First-principles data

[MACE-MPA-0 (machine-learned potential)] monoclinic Y5S7 (space group C2/m, No. 12), Br_S defect (site 2 of 4), 1 out of 21: ΔE_sub = 1.0 eV
[HSE06] SrAs (space group Immm), (100) surface, 6.9 Å film: IP = 3.1 eV
[PBEsol] hexagonal Fe3As(0001) surface (space group P63/mmc, No. 194), d_slab = 6.3 Å: electronic density of states near the Fermi level (within about 0.2 eV) = 0.897 states/eV per atom, DOS spin polarization near E_F = -27.50 %, maximum spin magnetic moment on a single atom = 2.333 Bohr magnetons
[PBEsol] monoclinic NaCuHf2Se5 (space group P21/m, No. 11), Mg_Cu defect, 1 out of 4: calculated max. energy gap near E_F = 0.460 eV, calculated energy separation between the highest filled and lowest empty states = 0.000 eV
[HSE06] tetragonal ZrPd6Ga (space group P4/mmm, No. 123), Cu_Pd defect (next to 2 Ga, 8 Pd and 2 Zr), 1 out of 24 (remark: doubtful): electronic density of states near the Fermi level (within about 0.4 eV) = 0.169 states/eV per atom
[r2SCAN+SOC] orthorhombic WOF3 (space group Cmcm, No. 63), nanosheet, thickness 1 layer: calculated band gap = 0.0 eV
[HISS] triclinic NaNi2In2 (space group P-1, No. 2): mean atomic volume = 20 Å3/atom
[AM05] orthorhombic K2CdSn (space group Cmcm, No. 63), Sn_Cd^{0} defect, relative to the pure elements, supercell of 32 atoms (remark: doubtful: it includes the strain energy of another functional's geometry): E_form = 0.4 eV